| crystal | case | method | remark | result |
|---|---|---|---|---|
| β-Si3N4(0001) surface terminated with 6.0 OH nm⁻² and 6.0 NH nm⁻² | reaction O-H* + Ru(acac)3 → O-Ru(acac)2* + Hacac (Ru(acac)3 = tris(acetylacetonato)ruthenium), 1.50 nm² periodic slab, gas held at 10 Pa | transition-state theory on HSE06-D3(BJ)//r2SCAN+rVV10 | not checked against measurements; a lower, reacted state exists; the slab has a lower form | Arrhenius activation energy of desorption of the gaseous product (250 °C) 1.18 eV; log10 of the rate constant of desorption of the gaseous product in s⁻¹ (250 °C) 7.8 |
| amorphous SiO2 with 4.1 OH/nm² | reaction O-H* + HfCp(OMe)3 → O-Hf(C5H5)(OMe)2* + MeOH (HfCp(OMe)3 = (cyclopentadienyl)trimethoxohafnium), 1.45 nm² periodic slab, gas held at 10 Pa | transition-state theory on ωB97M-V//r2SCAN+rVV10 | not checked against measurements; one patch of a glass that a learned potential made; the slab has a lower form | Arrhenius activation energy of desorption of the gaseous product (250 °C) 0.54 eV; log10 of the rate constant of desorption of the gaseous product in s⁻¹ (250 °C) 11.8 |
| hydroxylated ZrO2(-111) in the monoclinic phase, with 4.5 bridging OH/nm² | reaction C4H12NOSi* + H2O → C4H13NOSi + OH* at a full inhibitor layer of bis(dimethylamino)dimethylsilane (bound by SiMe2(NMe2)2 + H* → SiC4H12N* + C2H7N; 2.3 per nm²), 1.33 nm² periodic slab, gas held at 10 Pa | transition-state theory on HSE06-D3(BJ)//r2SCAN+rVV10 | r2SCAN+rVV10 missed its lab check on layers' densities and losses | Arrhenius activation energy of desorption of the gaseous product (250 °C) 1.45 eV; log10 of the rate constant of desorption of the gaseous product in s⁻¹ (250 °C) 3.9 |
| amorphous HfO2 with 6.7 OH/nm² | reaction OH* + BuNH2 → C4H10N* + H2O (BuNH2 = butylamine), 1.19 nm² periodic slab, gas held at 10 Pa | transition-state theory on r2SCAN+rVV10 | not checked against measurements; one patch of a glass that a learned potential made | Arrhenius activation energy of desorption of the gaseous product (250 °C) 0.85 eV; log10 of the prefactor of desorption of the gaseous product in s⁻¹ (250 °C) 16.8; log10 of the rate constant of desorption of the gaseous product in s⁻¹ (250 °C) 8.6 |
| amorphous Ta2O5 with 4.7 OH/nm² | reaction O-H* + Ru(EtCp)2 → O-Ru(EtCp)* + EtCpH (Ru(EtCp)2 = bis(ethylcyclopentadienyl)ruthenium) at a full inhibitor layer of acetylacetone (enol) (bound by Hacac + OH* → C5H7O2* + H2O; 3.1 per nm²), less one molecule per cell,, 1.27 nm² periodic slab, gas held at 10 Pa | transition-state theory on r2SCAN+rVV10 | not checked against measurements; one patch of a glass that a learned potential made; the slab has a lower form; with estimated vibrations | Arrhenius activation energy of desorption of the gaseous product (250 °C) 1.38 eV; log10 of the prefactor of desorption of the gaseous product in s⁻¹ (250 °C) 19.6; log10 of the rate constant of desorption of the gaseous product in s⁻¹ (250 °C) 6.4 |
| TiN(111) with a full monolayer of O at the next-layer N lattice sites and 1/3 ML H bonded to O | reaction O-H* + MoOF4 → O-MoOF3* + HF, 0.93 nm² periodic slab, gas held at 10 Pa | transition-state theory on optB88-vdW//r2SCAN+rVV10 | not checked against measurements; with estimated vibrations | Arrhenius activation energy of desorption of the gaseous product (250 °C) 0.55 eV; log10 of the rate constant of desorption of the gaseous product in s⁻¹ (250 °C) 10.8 |
| amorphous Al2O3 with 7.2 OH/nm² | reaction [C8H17S]* + MoO2Cl2 → Cl* + [C8H17S]MoO2Cl at a full inhibitor layer of 1-octanethiol (bound by OctSH + OH* → C8H17S* + H2O; 4.5 per nm²), less one molecule per cell,, 1.11 nm² periodic slab, gas held at 10 Pa | transition-state theory on r2SCAN+rVV10 | not checked against measurements; one patch of a glass that a learned potential made; the slab has a lower form; with estimated vibrations | Arrhenius activation energy of desorption of the gaseous product (400 °C) 1.14 eV; log10 of the prefactor of desorption of the gaseous product in s⁻¹ (400 °C) 19.4; log10 of the rate constant of desorption of the gaseous product in s⁻¹ (400 °C) 10.9 |
| Cu native-oxide surrogate, Cu2O(100) with 5.6 bridging OH per square nanometer | reaction O-H* + WF6 → O-WF5* + HF, 1.43 nm² periodic slab, gas held at 10 Pa | transition-state theory on r2SCAN+rVV10 | not checked against measurements | Arrhenius activation energy of desorption of the gaseous product (250 °C) 0.60 eV; log10 of the prefactor of desorption of the gaseous product in s⁻¹ (250 °C) 15.6; log10 of the rate constant of desorption of the gaseous product in s⁻¹ (250 °C) 9.8 |
| bare Cu(111) | reaction C4H9S* + NH3 → BuSH + NH2* at a full inhibitor layer of butanethiol (bound by BuSH → C4H9S* + ½ H2; 6.1 per nm²), 1.48 nm² cell, gas at 10 Pa | transition-state theory on optB88-vdW//r2SCAN+rVV10 | r2SCAN+rVV10 missed its lab check on layers' densities and losses | Arrhenius activation energy of desorption of the gaseous product (250 °C) 0.82 eV; log10 of the rate constant of desorption of the gaseous product in s⁻¹ (250 °C) 10.4 |
| bare W(110) | reaction C6H18NSi2* + H2O → SiMe3(NHSiMe3) + OH* at a full inhibitor layer of hexamethyldisilazane (bound by SiMe3(NHSiMe3) → Si2C6H18N* + ½ H2; 2.0 per nm²), 1.48 nm² cell, gas at 10 Pa | transition-state theory on rev-vdW-DF2//r2SCAN+rVV10 | r2SCAN+rVV10 missed its lab check on layers' densities and losses; some of the layer's molecules broke further as it was packed | Arrhenius activation energy of desorption of the gaseous product (250 °C) 0.73 eV; log10 of the rate constant of desorption of the gaseous product in s⁻¹ (250 °C) 11.7 |
| AlN(0001) surface terminated by NH2 on three quarters of the top Al and by NH3 on the remaining quarter | reaction NH2* + BuSH → SBu* + NH3 (BuSH = butanethiol), 1.00 nm² periodic slab, gas held at 10 Pa | transition-state theory on HSE06-D3(BJ)//r2SCAN+rVV10 | not checked against measurements; the polar slab has an unscreened field | Arrhenius activation energy of desorption of the gaseous product (250 °C) 0.17 eV; log10 of the rate constant of desorption of the gaseous product in s⁻¹ (250 °C) 12.1 |
| bare Ru(0001) | reaction C4H9S* + H2O → BuSH + OH* at a full inhibitor layer of butanethiol (bound by BuSH → C4H9S* + ½ H2; 5.7 per nm²), 1.57 nm² cell, gas at 10 Pa | transition-state theory on rev-vdW-DF2//r2SCAN+rVV10 | r2SCAN+rVV10 missed its lab check on layers' densities and losses | Arrhenius activation energy of desorption of the gaseous product (250 °C) 1.00 eV; log10 of the rate constant of desorption of the gaseous product in s⁻¹ (250 °C) 9.7 |
| amorphous TiO2 with 4.1 OH/nm² | reaction O-H* + HfCp(OMe)3 → O-Hf(C5H5)(OMe)2* + MeOH (HfCp(OMe)3 = (cyclopentadienyl)trimethoxohafnium), 1.46 nm² periodic slab, gas held at 10 Pa | transition-state theory on HSE06-D3(BJ)//r2SCAN+rVV10 | not checked against measurements; one patch of a glass that a learned potential made; with estimated vibrations | Arrhenius activation energy of desorption of the gaseous product (250 °C) 1.16 eV; log10 of the rate constant of desorption of the gaseous product in s⁻¹ (250 °C) 7.2 |
| a-MoO3 with 4.1 OH/nm² (Mo native oxide model) | reaction [C2H5O]* + Hf(NMe2)4 → NMe2* + [C2H5O]Hf(NMe2)3 (Hf(NMe2)4 = tetrakis(dimethylamido)hafnium) at a full inhibitor layer of ethanol (bound by EtOH + OH* → C2H5O* + H2O; 3.4 per nm²), 1.46 nm² periodic slab, gas held at 10 Pa | transition-state theory on r2SCAN+rVV10 | not checked against measurements; one patch of a glass that a learned potential made; with estimated vibrations | Arrhenius activation energy of desorption of the gaseous product (250 °C) 1.44 eV; log10 of the prefactor of desorption of the gaseous product in s⁻¹ (250 °C) 19.6; log10 of the rate constant of desorption of the gaseous product in s⁻¹ (250 °C) 5.7 |